Simulation summary

Task: estimate the DFT (LDA) result for tetragonal cesium rubidium magnesium phosphide Cs$_{3}$RbMg$_{4}$P$_{4}$ (I4mm) (remark: doubtful: it includes the strain energy of another functional's geometry).
Answer: mixing energy relative to CsMgP and RbMgP in the P4/nmm structure 2.710 meV/atom